DFT results

formula	space group	case	theory	remark	average electron effective mass [m0]
Cs2RbLaF6	Fm-3m	-	r2SCAN	-	0.50
caesium manganese bromide	P6_3/mmc	+2% biaxial strain in the (0001) plane, other dimensions held	HISS	not the ground state	1.03
GaCrB2O6	R-3	-	PBEsol	doubtful	2.37
NbTa3Li4O12	Im-3m	-	PBEsol	doubtful	0.40
Al6N5As	R3	-	optB88-vdW	-	0.26
gamma-tellurium(IV) oxide	P2_12_12_1	+6.75% shear strain between [010] and [100]	optB88-vdW	-	0.71
NbZnAgO4	I-4	-	r2SCAN	-	0.61
MgCu2SiSe4	Pmn21	+0.5% uniaxial strain along [010]	r2SCAN	-	0.17
Li2RaGeSe4	I-42m	-	HSE06	-	0.40
CdLi2GeSe2Te2	Fmm2	-	LDA	doubtful	0.13
KCsSe	P4/nmm	on the lattice of CsTlSe	SCAN	-	0.29
C6H11NSe5	P1	at 4 GPa	r²SCAN+D3(BJ)-ATM	-	1.12
Sn2ScNaO6	P4/mmm	-	r²SCAN+rVV10	-	0.35
ScBiCu2Se4	Amm2	-	r2SCAN	-	0.36
Cs2NaYbF6	Fm-3m	-	mBEEF	-	0.48
BiIn5Se9	Cm	-	rev-vdW-DF2	-	0.33